Computed values

crystal, case, theory, remark, mean IE of the two faces [eV], electron affinity E_vac − EC (avg. of both sides) [eV], calculated band gap (counting any surface states) [eV]
free-standing (010) slab of polar orthorhombic (Pca21) HfO2 with 2 cation layers, "polar axis c, with 2 × (O replaced by 2 F) on each face per 26 Å² cell", r2SCAN+rVV10, "not checked against measurements; the film left that phase as it relaxed, and what it became depends on the search; the k-mesh can miss a band edge", 7.83, 2.57, 5.26